First-principles data

compound & space group & functional & lowest optical phonon at the zone centre (negative if imaginary) [cm⁻¹] \\
\hline
CS2 & P42/mnm, no. 136 & vdW-DF & 62.34 \\